| Formula | Case | Method | Remark | Result |
|---|---|---|---|---|
| alpha-CaF2 | defect pair of an oxygen dopant on a fluorine site and a lanthanum dopant on a calcium site, q = 0 | r²SCAN | - | q_Bader(F) averaged over 3 atoms 2.4 Å from the defect center -0.83 e; q_Bader(Ca) averaged over 3 atoms 2.9 Å from the defect center 1.67 e; q_Bader(F) averaged over 3 atoms 3.0 Å from the defect center -0.84 e; q_Bader(F) averaged over 4 atoms 3.6 Å from the defect center -0.85 e; Bader effective charge of an individual F atom at a distance of 4.0 Å from the defect center -0.85 e |
| bare Al(111) | F atom (in F3S, which has no bond to the surface; bonded to S; F-S 1.68 Å) of reacted SF6 (split into F3S (with no bond to the surface) and 3 × F (on Al)), coverage 0.91 per nm² | r2SCAN on r2SCAN+rVV10 geometries | other products may be lower | ground-state QTAIM charge of F -0.59 e |